Computed values

HSE06 predicts that a Ti atom occupying a Hf lattice site neighboring a C atom occupying an O lattice site in HZO (space group Pc) (polar orthorhombic phase, Hf and Zr in alternate (001) planes, charge -1, spin 1/2, on the O site with 2 Hf and 1 Zr at a mean 2.11 Å, about C1 symmetry, nucleus: Hf with 6 O at 2.04 to 2.27 Å and 1 C at 2.25 Å, 2.25 Å from the atom with the most spin) (remark: hardly checked against measurements for such a metal; this charge is never the stable one; the isotropic part lacks core polarization) has an isotropic ¹⁷⁷Hf hyperfine coupling a of -6.14 MHz and an axial ¹⁷⁷Hf hyperfine coupling b (A∥ = a + 2b) of 0.82 MHz.

HSE06 gives an O monovacancy neighboring a Ba atom occupying a Hf lattice site in baddeleyite-type hafnium dioxide (charge -1, spin 1/2, on the O site with 3 Hf at a mean 2.08 Å, about C1 symmetry, nucleus: Hf with 6 O at 1.99 to 2.24 Å, 3.59 Å from the atom with the most spin) (remark: hardly checked against measurements for such a metal; the orbital term is left out, and may be large; the isotropic part lacks core polarization) an isotropic ¹⁷⁷Hf hyperfine coupling a of 128 MHz and an axial ¹⁷⁷Hf hyperfine coupling b (A∥ = a + 2b) of 11.9 MHz.

DD-PBE0 on HSE06 geometries predicts that an Y atom occupying a Hf lattice site neighboring an Al atom occupying a Si lattice site in hafnon (hafnium orthosilicate) (charge -1, spin 1/2, about Cs symmetry, nucleus: Hf with 8 O at 2.11 to 2.27 Å, 4.27 Å from the atom with the most spin) (remark: the isotropic part lacks core polarization) has an isotropic ¹⁷⁷Hf hyperfine coupling a of -1.06 MHz and an axial ¹⁷⁷Hf hyperfine coupling b (A∥ = a + 2b) of 0.11 MHz.